Simulation summary

crystal	case	theory	remark	defect charge stable across the Si bandgap [e]
a regular Si-Si bond with added H and Cl near the interface of nitrided SiO2 on Si(001)	1.2 Å into the Si from interface 1	DFT-r2SCAN	one site in one model; shallow levels aren't counted	0.00
O interstitial near the interfaces of a HfO2/SiO2/Si(110) gate stack	2.3 Å into the amorphous HfO2 from interface 3, the second interface of SiO2 with HfO2, bonded to 3 Hf + 1 O at charge 0, bonded to 2 Hf at charge -2	TASK	one site in one model; shallow levels aren't counted	-2
interstitial K near the Si4O5N2/Si(001) interface	0.3 Å into the Si from interface 2, bonded to 1 H + 2 N + 6 O at charge +1, bonded to 1 H + 2 N + 2 O + 2 Si at charge -1	DFT-HSE06	one site in one model; shallow levels aren't counted; its depth differs with its charge	1
interstitial O near the interface of HfO2 on Si(001)	0.9 Å into the Si from interface 2, the lower (001) face of Si against HfO2, bonded to 2 Si at charge 0, bonded to 2 Si at charge -2	DFT-r2SCAN	one site in one model; shallow levels aren't counted	0.00